Simulation summary

According to PBEsol on HSE06 geometries, an O vacancy (charge +2; 0.3 Å into the amorphous Hf0.5Zr0.5O2 from the interface; nearest its centre are O at 1.5 Å, Zr at 2.0 Å and Si at 2.1 Å) in a stack of amorphous Hf0.5Zr0.5O2 on amorphous SiO2 (remark: atoms' shifts narrowly missed their lab check; one small model of the interface; includes a wider rearrangement of the stack; atoms move off their sites) has an initial-state O 1s binding-energy shift caused by the defect (one atom 1.5 Å from the defect's centre) of 2.88 eV, an initial-state Zr 3d binding-energy shift caused by the defect (one atom 2.0 Å from the defect's centre) of 1.08 eV, an initial-state Si 2p binding-energy shift caused by the defect (one atom 2.1 Å from the defect's centre) of 1.63 eV, an initial-state O 1s binding-energy shift caused by the defect (one atom 2.4 Å from the defect's centre) of 0.90 eV, an initial-state O 1s binding-energy shift caused by the defect (one atom 2.6 Å from the defect's centre) of 0.95 eV and an initial-state O 1s binding-energy shift caused by the defect (one atom 2.7 Å from the defect's centre) of 1.02 eV.
According to HSE06 on r2SCAN geometries, an O atom (bonded to 1 In and 3 Zn; 2.62 Å from the defect) at an O vacancy with one H 2.1 Å away (charge -1; as H on metal; the missing O was bonded to 2 In and 2 Zn; the metals nearest to the vacant site are Zn at 1.7 Å, In at 2.0 Å, Zn at 2.3 Å, In at 2.6 Å and Zn at 2.6 Å) in amorphous In-Zn-O with In:Zn = 1:3 (remark: such values missed their lab check; a learned potential made the glass; it may ionize in a larger cell; metals trap two of the electrons, and in HSE06 such forms are almost never as stable as charge +1) has a quadrupole coupling C_Q of ¹⁷O of -1.53 MHz.
According to ωB97M-V/SMD//B3LYP-D4, the second transition state in the aqueous oxidation of the Si-Ge bond of Si(OH)F2-GeH3 (a cluster model of SiGe) by peracetic acid (3 further explicit waters, etchant at 1 mol/L, multistep oxidation; at this point: Ge-O forms, Si-Ge breaks and O-O breaks) has a Si-Ge Wiberg bond order (bond to the leaving group) of 0.67, an intrinsic atomic orbital charge on the central Si of 1.72 e and an intrinsic atomic orbital charge on the leaving Ge of 0.17 e.
At the PBEsol ΔSCF on r2SCAN+rVV10 geometries level, a C atom (in a molecule with no bond to the surface; bonded to 3 H and C; one of 6 alike) of intact adsorbed Ir(acac)3 on hydroxylated α-Al2O3(0001), with 15.3 bridging OH per nm² (coverage 0.73 per nm²) (remark: not checked against measurements) shows a core-level C 1s binding-energy shift (relative to C bonded to 3 H and C in gaseous Ir(acac)3) of -0.89 eV.
At the RPBE level, substitutional W on the Sc site at the Al3Sc(111)/Ru(0001) coincidence interface (one solute atom per 0.87 nm², matched at 3:13 surface cells, rotated by 16.1°, Ru strained by 2.7% and 2.7%) (remark: the same calculation in r2SCAN missed its lab check; an idealized interface, with no sites tried inside the Ru; the conductor would break within itself first) shows a Rice-Wang change in the work of separation per solute atom (negative if embrittling) (solute on the Ru fracture surface) of 2.84 eV.
According to PBEsol on r2SCAN+rVV10 geometries, a (001)-oriented ferroelectric KNbO3 film (P4mm) sandwiched between short-circuited TiN(001) electrodes (17 cation planes thick, ending in KO, rock-salt TiN strained to fit the film, started as one domain, polarity named as it started) (remark: not checked against measurements; the electrode is strained by up to 6.0%; the film split into two opposed domains, so its polarization and field are only means; carriers spilled into the film in r2SCAN+rVV10, so barriers and fields reflect a pinned band edge, not the interface; rough, as the potential in the film isn't linear) has an out-of-plane electric field in the film (negative if it opposes the polarization) of 0.0 MV/cm.
According to rev-vdW-DF2, SiH3SiH2 on acac-precovered Rh(211) (1.7 acac/nm²) (1.78 nm² cell, acac: acetylacetonate) (remark: this method missed its lab check on clean surfaces) has a formation energy (against SiH4(g) and H2(g)) of -1.64 eV.
At the RPBE//r2SCAN+rVV10 level, the reaction Ge* + 4 HCOOH(g) → Ge vacancy holding 4 H + Ge(HCOO)4(g) at a top Ge atom (originally bonded to 5 O) on (110) face of rutile GeO2 without adsorbates (1.43 nm² cell) (remark: r2SCAN+rVV10 missed its lab check on which materials etch; sensitive to the slab's thickness) shows an overall reaction energy per atom removed of -0.35 eV.
According to HSE06 ΔSCF on r2SCAN geometries, a Ga atom (neighbours O at 1.80, 1.86, 1.88 and 1.89 Å; nearest metal In at 2.98 Å; 2.52 Å from the defect) at an O vacancy (charge +2; the missing O was bonded to 3 Ga; nearest metals Ga at 2.2 Å, Ga at 2.5 Å, Ga at 2.6 Å, Ga at 2.8 Å and Ga at 3.1 Å) in amorphous In-Ga-O with In:Ga = 2:1 (remark: not checked against measurements; a learned potential made the glass; the structure isn't a minimum in HSE06; without the cell's charged background, about 0.2 eV higher per unit of positive charge) has a core-level Ga 2p binding-energy shift (relative to its element's mean in the defect-free film) of 0.56 eV.
At the PBEsol on HSE06 geometries level, the bismuth–vacancy pair (E center) (V_Si–Bi_Si) in Si-I (charge +1, spin 1, about Cs symmetry, nucleus: Si with 4 Si at 2.35 to 2.36 Å, 3.82 Å from the atom with the most spin, mean of 4 alike) (remark: the ground state is unsure; not a gapped ground state in this method; the isotropic part lacks core polarization) shows an isotropic ²⁹Si hyperfine coupling a of -7.98 MHz and an axial ²⁹Si hyperfine coupling b (A∥ = a + 2b) of -1.67 MHz.
At the harmonic transition-state theory on RPBE//rev-vdW-DF2 level, the dissociation of adsorbed HCOOH into adsorbed CHOH and O on CH2CHCHCH2-precovered Mo(110) (1.8 CH2CHCHCH2 per nm²) (1.12 nm² cell) (remark: the layer has a lower arrangement that the search missed; the barrier may be too high, as the path starts above the reactants' lowest state) shows a log10 of the forward rate constant in s⁻¹ (200 °C) of 10.8, a log10 of the forward rate constant in s⁻¹ (300 °C) of 11.3, a log10 of the forward rate constant in s⁻¹ (400 °C) of 11.6 and a log10 of the backward rate constant in s⁻¹ (300 °C, per site at unit coverages) of -1.7.
According to DD-PBE0 on r2SCAN geometries, an extra Hf atom in hydrogenated amorphous silicon nitride (SiN:H) with 20% H (charge 0, mean over cells) (remark: not checked against measurements; the glass is a bond-switching model; a saddle is unconfirmed; a lower path may be missing; charge or spin leaves the guest in some cells; an electronic state is unsure; the glass settles at the lowest site, which raises the barrier) has a barrier to migrate 10 Å from its lowest site of 6.58 eV.
At the rev-vdW-DF2 on r2SCAN+rVV10 geometries level, the reaction Si-O + H2 → Si-H + H-O of one molecule with one Si-O bond in a-SiO2 after densification (at one 1.65 Å bond picked for a low transition state, with the attacked Si bonded to 4 O, and the leaving O to 2 Si at an angle of 123° to the bond) (remark: the same calculation in r2SCAN+rVV10 missed its lab check on reaction energies; the glass is a bond-switching model) shows a reaction energy (from the free gas and the empty glass, negative if favourable) of 0.45 eV.
At the ωB97M-V/SMD//B3LYP-D4 level, the first intermediate in the aqueous oxidation of the Si-Si bond of SiH2(OH)-SiH3 (a cluster model of silicon) by H2O2 with F⁻ (3 further explicit waters, etchant at 1 mol/L, its parts already together, multistep oxidation; at this point: adduct) shows a Si-Si Wiberg bond order (bond to the leaving group) of 0.92, an intrinsic atomic orbital charge on the central Si of 0.86 e and an intrinsic atomic orbital charge on the leaving Si of 0.29 e.
According to ωB97X-D3(BJ), the gas-phase reaction Hf(MeCp)2(CH3)2 + SiF(OH)(OSiH3)2 → Hf(OSiF(OSiH3)2)(MeCp)2(CH3) + CH4 (second reactant: a molecular model of a silanol beside a fluoride; surface modeled: silica) has a Hf-O distance (new bond in the first product) of 1.99 Å, a Hf-O Mayer bond order (new bond in the first product) of 0.84, a Hirshfeld charge on the Hf in the first product of 0.58 e, a H-C distance (new bond in the second product) of 1.10 Å and a H-C Mayer bond order (new bond in the second product) of 1.00.
According to LAK ΔSCF on r2SCAN geometries, a Zn atom (neighbours O at 1.93, 1.94 and 1.97 Å; H at 1.67 Å; nearest metal Zn at 2.72 Å; 1.67 Å from the defect) at an O vacancy holding two H (charge 0; as two H on metals; the missing O was bonded to 3 In; nearest metals In at 1.9 Å, In at 2.3 Å, In at 2.4 Å, Zn at 3.2 Å and Zn at 3.3 Å) in amorphous In-Zn oxide (In:Zn = 1:1) (remark: not checked against measurements; a learned potential made the glass; includes a lasting rearrangement of the glass) has a core-level Zn 2p binding-energy shift (relative to its element's mean in the defect-free film) of -0.27 eV.
According to r2SCAN ΔSCF on r2SCAN+rVV10 geometries, a Cl atom (bonded to Si, and to Zr of the surface; one of 3 alike) of intact adsorbed Si2Cl6 on clean m-ZrO2(-111) (coverage 0.75 per nm²) (remark: not checked against measurements; at best metastable, as a reacted form is lower) has a core-level Cl 2p3/2 binding-energy shift (relative to Cl bonded to Si in gaseous Si2Cl6) of -1.83 eV, an initial-state part of the Cl 2p3/2 shift (relative to Cl bonded to Si in gaseous Si2Cl6) of -0.46 eV and a final-state (screening) part of the Cl 2p3/2 shift (relative to Cl bonded to Si in gaseous Si2Cl6) of -1.37 eV.
At the r2SCAN+rVV10//rev-vdW-DF2 level, CH3CHCHC* → CH2CHCHC* + H* on Al/Ru-terminated RuAl(110) (remark: not checked against measurements; the slab's lower magnetic state isn't used) shows a reaction energy (each species adsorbed separately) of -0.18 eV.
At the RPBE//r2SCAN+rVV10 level, the etch step *InCl2 + HCl(g) → *InCl2-Cl + H (on 1 O) (HCl splitting its H-Cl bond; once the site has reacted with 2 HCl) on pristine (111) facet of bixbyite-phase In2O3 (1.78 nm² cell) (remark: not checked against measurements; other bonds change too; the product isn't quite the equation's; the reference surface relaxed to a lower form) shows a reverse barrier of 0.56 eV.
At the RPBE//rev-vdW-DF2 level, CH3OH* on p-cymene-precovered Ru(0001) (0.6 cymene/nm²) (1.59 nm² cell, cymene: p-cymene) (remark: the same calculation in rev-vdW-DF2 missed its lab check on clean surfaces; the clean surface's cell may differ in width) shows a change in adsorption energy from the clean surface (positive if weaker) of 0.12 eV.
According to hybrid DFT (HSE06), the N dopant at the O site of amorphous Ga-Zn-O with cation ratio Ga:Zn = 5:1 (mean over 11 sites with 3 Ga around the replaced O) (remark: a learned potential made the glass; not checked against measurements, and a related check on crystals missed; a single hole may be bound too weakly) has a transition level below conduction band (+1/0) of 1.57 eV, a transition level below conduction band (0/-1) of 1.53 eV, a transition level above valence band (+1/0) of 1.84 eV and a transition level above valence band (0/-1) of 1.88 eV.
According to DFT (r2SCAN), an O vacancy with added H and F near the interface of Si4O5N2 on Si(001) (0.3 Å into the amorphous Si4O5N2 from interface 1) (remark: one site in one model; its depth differs with its charge; not checked against measurements) has a passivation reaction energy (negative if exothermic) exchanging atoms with H2 molecules and F2 molecules (Fermi level at mid-gap of Si) of -4.78 eV and a passivation reaction energy (negative if exothermic) from HF (Fermi level at mid-gap of Si) of -1.97 eV.
At the DFT (r2SCAN) level, a pair made of a hydrogen interstitial and a sulfur dopant on an arsenic site (H_i–S_As) in zinc blende GaAs in F-43m, cubic (charge 0) shows a Bader charge of Ga (one atom 0.9 Å from the defect's centre) of 0.73 e, a Bader charge of As (mean over 3 atoms 2.6 Å from the defect's centre) of -0.66 e, a Bader charge of Ga (mean over 3 atoms 4.0 Å from the defect's centre, the lower in value of 2 sorts there) of 0.70 e, a Bader charge of Ga (mean over 3 atoms 4.0 Å from the defect's centre, the higher in value of 2 sorts there) of 0.78 e, a Bader charge of As (mean over 3 atoms 4.7 Å from the defect's centre) of -0.65 e and a Bader charge of As (one atom 6.2 Å from the defect's centre) of -0.66 e.
At the binary-encounter-Bethe (BEB) theory on G0W0 levels//ωB97X-D3(BJ) level, gaseous Ir(C5Me5) (name: (pentamethylcyclopentadienyl)iridium) (remark: not checked against measurements; a ground state's spin is unsure) shows a peak total electron-impact ionization cross section of 36.8 Å² and an electron energy at the peak of the ionization cross section of 68 eV.
According to ωB97M-V//ωB97X-D3(BJ), gaseous ZrCl2(hmds) (name: (bis(trimethylsilyl)amido)dichlorozirconium) (remark: not checked against measurements) has an adiabatic ionization energy (the cation is rearranged) of 5.63 eV.
At the PBEsol ΔSCF on HSE06 geometries level, an O atom (bonded to 2 Si at 1.61 to 1.63 Å with an angle of 149°; 3.4 Å from the defect's centre; 1.4 Å into the amorphous SiO2 from the interface) at an O vacancy (charge 0; 4.6 Å into the amorphous SiO2 from the interface) in a stack of m-HfO2(001) on a-SiO2 (remark: atoms' shifts narrowly missed their lab check; one small model of the interface) shows a core-level O 1s binding-energy shift (relative to the same atom without the defect) of 0.01 eV, an initial-state part of the O 1s shift (relative to the same atom without the defect) of 0.08 eV and a final-state (screening) part of the O 1s shift (relative to the same atom without the defect) of -0.07 eV.
At the RPBE//r2SCAN+rVV10 level, the etch step Br(g) → Br (on its neighbour Ge), with none of the surface's bonds parted (the first reaction of Br• near the Ge-Ge back bond of (*Ge)GeBr3; once the site has reacted with 2 HBr) on mono-H-terminated Ge(100)-(2×1) (one H bonded to each dimer atom) (1.28 nm² cell) (remark: r2SCAN+rVV10 missed its lab check on barriers; a barrierless path may exist; a lower path may exist; another bond may react more easily; its electronic state is in doubt; semilocal DFT tends to lower or remove radicals' barriers; the etchant has already bound at the start; the saddle may be that of another motion; without the halogen atom's spin-orbit coupling) shows a transition-state energy (relative to the separated reactants) of -0.21 eV.
According to LAK on r2SCAN geometries, an O atom (neighbours Ga at 1.86 Å (which has 4 O), Ga at 1.88 Å (4 O), Ga at 1.96 Å (5 O); 2.95 Å from the defect) at an O vacancy holding one H (charge -1; as H on metal; the missing O was bonded to 3 Ga; nearest metals Ga at 1.9 Å, Ga at 2.1 Å, Ga at 2.4 Å, Ga at 2.7 Å and Ga at 3.4 Å) in amorphous In-Ga-O with In:Ga = 1:2 (remark: such values missed their lab check; a learned potential made the glass; it may ionize in a larger cell; metals trap two of the electrons, and in HSE06 such forms are almost never as stable as charge +1) has a quadrupole coupling C_Q of ¹⁷O of 5.79 MHz and a field-gradient asymmetry η of 0.68.
At the r2SCAN on HSE06 geometries level, substitutional chromium (Cr_C) in diamond (C) (charge -1, spin 1/2, about D2d symmetry, nucleus: C with 4 C at 1.50 to 1.56 Å, 2.57 Å from the atom with the most spin, mean of 8 alike) shows a net spin on the atom (in its Voronoi cell) of 0.004 electrons.
At the r2SCAN+rVV10 on r2SCAN geometries level, the recoil ejection of SiCl from the surface of rearranged form of amorphous Si3N4 with NH2 and NH, then modified (added HCl: 0.9 per nm²) (kick along the outward normal to the group SiCl as a whole, which has 3 Si-N bonds to the surface and whose Si lies 2.31 Å below the highest atom, 1.16 nm² cell at 0 K) (remark: not checked against measurements; a learned potential made the glass) shows a frozen-atom removal energy (to take neutral SiCl far away with every atom frozen) of 12.47 eV.
According to DFT (r2SCAN), an O atom (bonded to 2 In and 1 Ga; 3.80 Å from the defect) at interstitial H (charge -1; as a hydroxyl; nearest metals Zn at 2.4 Å, Ga at 2.5 Å, Ga at 2.5 Å, Ga at 2.6 Å and Zn at 3.3 Å) in non-crystalline In–Ga–Zn oxide with [In]:[Ga]:[Zn] = 2:1:3 (remark: not checked against measurements; a learned potential made the glass; metals trap two of the electrons, and in HSE06 such forms are almost never as stable as charge +1; includes a lasting rearrangement of the glass; without the cell's charged background, about 0.2 eV higher per unit of positive charge; with the core hole its sign may differ) has an initial-state O 1s binding-energy shift (relative to its element's mean in the defect-free film) of -0.15 eV and an initial-state O 1s binding-energy shift (relative to the same atom without the defect) of 0.13 eV.
At the HISS level, the F dopant at the O site of amorphous In-Ga-O with cation ratio In:Ga = 1:5 (at an O site originally bonded to Ga at 1.84 Å, Ga at 1.87 Å, In at 2.09 Å) (remark: a learned potential made the glass; not checked against measurements; one site in one model; includes a lasting rearrangement of the glass) shows a Fermi level, counted upwards from the conduction band minimum, at which the ion takes two electrons and parts into a neutral O vacancy and a distant ion (charge +1) of 0.37 eV.